DFT results

Crystal; Space group; System; Theory; Remark; Result
CMoNbSn; P3̄m1, #164; -; HSEsol; -; DOS near EF (about ±0.2 eV) 0.445 states/eV per atom
Mg3La4Sn; R-3m; on the lattice of Mg3Y4Sn; DFT-r2SCAN; -; DOS near EF (about ±0.2 eV) 0.797 states/eV per atom
Au₃Si₂Y; P6/mmm, #191; -; DFT-HSE06; -; DOS near EF (about ±0.2 eV) 0.261 states/eV per atom
Ce2O2Cl5; Cmmm; -0.75% biaxial strain in the (010) plane; DFT-PBEsol; doubtful; DOS near EF (about ±0.2 eV) 0.673 states/eV per atom
CuO₂Tl; P6₃/mmc, #194; -; r2SCAN+SOC; -; DOS near EF (about ±0.2 eV) 0.504 states/eV per atom
Al₄Pd₅Y; P4/mmm, #123; -; LDA (VWN); doubtful; DOS near EF (about ±0.2 eV) 0.400 states/eV per atom
CCrFe₂Sn; P4/mmm, #123; +1% equibiaxial strain in (001); DFT-PBEsol; -; "DOS near EF (about ±0.2 eV) 0.830 states/eV per atom; spin polarization near EF -14.58 %; largest atomic spin magnetic moment 1.319 μ_B; orbital magnetic moment μL of the most magnetic species 0.021 μ_B; strain energy 1.764 meV atom⁻¹; average in-plane stress (tensile positive) 2.899 GPa"
La5P4Sb; C2/m; -; MS1; -; DOS near EF (about ±0.2 eV) 0.108 states/eV per atom
Ag₂Ga₃SnZr₂; Fmmm, #69; -; DFT-PBEsol; -; "DOS near EF (about ±0.2 eV) 0.376 states/eV per atom; modulus of rigidity (Hill average) 55.28 GPa; VRH Young's modulus 142.6 GPa; Poisson's ratio (Voigt–Reuss–Hill average) 0.290; aggregate compressional wave velocity VP 4.720 km/s; polycrystalline transverse sound velocity 2.567 km/s"
Ga₄HfMoV; I4̄m2, #119; -; LDA+SOC; -; DOS near EF (about ±0.2 eV) 0.532 states/eV per atom
Ru3Co2Rh3; Pmm2; +4.5% shear strain between [010] and [001]; DFT-PBEsol; -; "DOS near EF (about ±0.2 eV) 1.225 states/eV per atom; spin polarization near EF 3.42 %; largest atomic spin magnetic moment 1.230 μ_B; strain energy 8.096 meV atom⁻¹; shear stress 4.579 GPa"
NiRu₃Zr₂; R3̄m, #166; -; r2SCAN+rVV10; -; DOS near EF (about ±0.2 eV) 1.052 states/eV per atom